Calculated properties

Br1 C6 Cl4 N1 O1 [P2₁, no. 4] was studied in r2SCAN+D3(BJ), where its mean first-shell distance at the Cl site equals 1.709 Å.

Within HSE06+D3, C₇H₅ClO₂ [P2₁, no. 4] is found to have a mean first-shell distance at the Cl site of 1.733 Å.

Cl6 Pt1 Ta1 [C2/m, no. 12] was studied in r2SCAN+rVV10, where its mean first-shell distance at the Cl site equals 2.363 Å.

C10Cl4N4S4 [P21/c] was studied in r2SCAN+D3(BJ), where its mean first-shell distance at the Cl site equals 1.698 Å.

Within DFT (r2SCAN), Ca1 Cl5 Ti1 [C2/c, no. 15] is found to have a mean first-shell distance at the Cl site of 2.420 Å.

C24 Cl16 N2 [P2₁/c, no. 14] was studied in r2SCAN+D3(BJ), where its mean first-shell distance at the Cl site equals 1.715 Å.

Within rVV10, C4H3ClN2 [P21/c] is found to have a mean first-shell distance at the Cl site of 1.740 Å.

C5 Cl8 F4 N2 O1 [C2/c, no. 15] was studied in r2SCAN+rVV10, where its mean first-shell distance at the Cl site equals 1.771 Å.